At the r²SCAN+rVV10 level, monoclinic WMoSe4 (C2/m) (remark: doubtful: it includes the strain energy of another functional's geometry) shows a formation enthalpy of -0.67 eV/atom.